Simulation summary

- AlLi2Se4Tl in I-4, -1% (001) biaxial strain: vdW-DF-C09 volume per atom 25.0 Å3/atom
- CdO2Sr in P4/mmm: DFT-r2SCAN density of states within about 0.2 eV of the Fermi energy 0.076 states/eV per atom
- O8Ru3W in Immm: HSE12 (remark: doubtful) calculated minimum direct band gap 1.279 eV
- BaPd2Sn2 in C2/m, uniaxial ε_[100] = +2.4%, ε_⊥ = 0: DFT-r2SCAN average nearest-neighbor distance ⟨d_NN⟩ 2.828 Å, shortest Pd–neighbor distance in the first coordination shell 2.680 Å, longest Pd bond length in the first coordination shell 3.009 Å